Calculated properties

Within PBEsol (partly with r2SCAN force constants) + T-matrix and Boltzmann transport, substitutional fluorine on the carbon site (F_C) in 4H-SiC (4H polytype, hexagonal (h) C site, neutral, 1 unpaired electron, F relaxed off the site, 1e20 defects/cm³, 300 K, relaxation-time approximation) (remark: the same calculation in r2SCAN missed its lab check; leaves out scattering by the defect's spin or reorientation; may not be converged in the phonon mesh; from a small supercell, whose images affect the defect strongly; rough, as an atom is too loosely held to be harmonic) is found to have a phonon frequency at 50% cumulative lattice thermal conductivity of 2.3 THz and a phonon MFP at 50% thermal conductivity accumulation of 1000 nm.